Simulation summary

InAl2PAs2 (I-4m2); PBEsol; S-wave velocity of the polycrystalline material: 2.955 km/s; Θ_D (elastic): 341.8 K
YLaRbKTe3S (Pm, No. 6); r2SCAN+rVV10; formation energy: -1.82 eV/atom
Ga3In3Y2N8 (P3m1, No. 156); r2SCAN; volume per atom: 14.6 Å^3/atom
InTl4P3S3 (Pmm2, No. 25); HSE06; calculated band gap: 0.58 eV
RbMgAsBrCl5 (P1); r2SCAN+SOC; formation energy: -1.53 eV/atom
Zr4Ta3TiGe4 (I-42m); PBEsol; wavenumber of the lowest-lying optical phonon at the Brillouin zone centre (negative if imaginary): 69.11 cm⁻¹
GaInAs2 (I-42d, No. 122); vdW-DF-cx; calculated band gap: 0.00 eV; vs experiment: Ga0.5In0.5As (alloy, F-43m): band gap 0.75 eV
AlGaPSb (Pmc21); HSE06; volume per atom: 24.5 Å^3/atom
NbPtSi2 (P4/nmm); r2SCAN; volume per atom: 15.3 Å^3/atom
TiMoSi2C4 (P3m1); PET-OMat-S (machine-learned potential); Voigt–Reuss–Hill shear modulus: 70.28 GPa; isotropic Young's modulus in the Voigt–Reuss–Hill (VRH) scheme: 186.8 GPa; elastic constant C11: 300.0 GPa; elastic constant C12: 106.5 GPa; elastic constant C13: 123.5 GPa; elastic constant C33: 340.9 GPa
Ru3Mo2 (I4/mmm, No. 139); PET-OMat-S (machine-learned potential) (remark: without LO-TO splitting); highest optical phonon frequency at Γ: 255 cm⁻¹
Al2GaNP2 (P3m1, No. 156); PET-OMAD-S (machine-learned potential); bulk modulus B_0: 100 GPa